Calculated properties

At the PBEsol level, Ni20B6Sn3 (Fm-3m) (+3% uniaxial strain along [111], other dimensions held) shows a calculated energy gap of 0.0 eV. At the PBE level, Co5Dy2V12 (R-3m) shows a mean atomic volume of 15 Å³/atom. At the PBEsol level, BaCoCuO5Y (P4mm) (+2% uniaxial strain parallel to [100]) (remark: doubtful) shows an average DOS within approximately ±0.2 eV of the Fermi level of 0.406 states/eV per atom, a spin polarization near the Fermi level of -33.07 % and a total energy per atom referenced to zero strain of 2.855 meV/atom. At the PBE level, CsLaSe6Ti2 (P-6m2) shows a calculated energy gap of 0.0 eV.